amorphous In-Ga-Zn-O (In:Ga:Zn = 2:3:1), Zn atom (neighbours O at 1.94, 1.97, 1.97 and 2.03 Å; nearest metal Zn at 2.74 Å; 4.12 Å from the defect) at an O vacancy (charge +1; the missing O was bonded to 1 In and 2 Ga; nearest metals Ga at 1.8 Å, In at 2.3 Å, Ga at 2.6 Å, Ga at 3.4 Å and Ga at 3.8 Å)
functional: LAK on r2SCAN geometries
remark: a learned potential made the glass; this form is never the stable one in HSE06
local s spin magnetization inside the PAW sphere: 0.006 electrons
p-orbital spin population in the atom's PAW sphere: 0.004 electrons
n$_d$↑ − n$_d$↓ in the atom's PAW sphere: 0.000 electrons

clean GaAs(001)-β2(2×4), reaction In(CH3)3(g) → In(CH3)2* + CH3* (dissociative adsorption; In(CH3)2 goes to the As atom and CH3 to the Ga atom) at a threefold atom at the trench's edge and the dimer atom that it bears (bare Ga and bare As), 2.55 nm² cell
functional: r2SCAN+rVV10
remark: this method missed its lab check on barriers; no saddle was found; the barrier from the intact adsorbed state is unknown
activation energy relative to the initial point of the path: 0.00 eV